Calculated properties

Compound, Case, Theory, Remark, Result
interstitial O near the a-HfO2/a-Al2O3 interface, "0.9 Å into the amorphous HfO2 from interface 1, bonded to 1 Hf + 1 O at charge +2, bonded to 2 Al + 1 Hf at charge -2", DFT (r2SCAN), one site in one model; a metastable level in HSE06; the glass itself may hold the carrier; includes a wider rearrangement of the stack; not converged with the cell's size; its depth differs with its charge; the same calculation in HSE06 missed its lab check, transition level above valence band of amorphous HfO2 (+1/-2) 0.81 eV
interstitial O in the near-interface region of the HfO2/GaN(0001) system, "3.5 Å into amorphous HfO2 from interface 1 (Ga face, (0001), of GaN against HfO2), bonded to 3 Hf + 1 O at charge 0 and to 4 Hf at charge -2", hybrid DFT (HSE06), one site in one model; a metastable level; includes a wider rearrangement of the stack; not converged with the cell's size; this method missed its lab check, transition level above valence band of amorphous HfO2 (-1/-2) 1.00 eV; transition level below conduction band of amorphous HfO2 (-1/-2) 4.56 eV
interstitial O near the a-HfO2/a-SiO2 interface, "on the amorphous SiO2 side of interface 1 at 5.0 Å, 1 O + 1 Si neighbours in the 0 state and 2 Si in the -2 state", hybrid DFT (HSE06), one site in one model; a metastable level; this method missed its lab check, transition level above valence band of amorphous HfO2 (0/-1) 3.53 eV; transition level below conduction band of amorphous HfO2 (0/-1) 2.02 eV; transition level above valence band of amorphous SiO2 (0/-1) 4.30 eV; transition level below conduction band of amorphous SiO2 (0/-1) 3.17 eV; transition level above valence band of amorphous HfO2 (-1/-2) 3.50 eV; transition level below conduction band of amorphous HfO2 (-1/-2) 2.05 eV